Crystal	Method	Remark	E_form using PH3 gas and H2 gas as references [eV]
PH2/Rh(100) adsorption system	RPBE//rev-vdW-DF2	the same calculation in rev-vdW-DF2 missed its lab check	-1.56